Calculated properties

According to r2SCAN, an In atom (bonded to 5 O; to 6 O without the defect; 2.56 Å from the defect) at an O vacancy (charge +2; the missing O was bonded to 3 In and 1 Ga; nearest metals Ga at 2.1 Å, In at 2.3 Å, In at 2.6 Å, In at 2.6 Å and Ga at 3.3 Å) in low-density amorphous InGaZnO$_{4}$ (5.53 g/cm³) (remark: such values missed their lab check, which had only other elements; a learned potential made the glass; includes a lasting rearrangement of the glass) has a C_Q(¹¹⁵In) of 123 MHz and an asymmetry parameter η of the electric field gradient tensor of 0.68.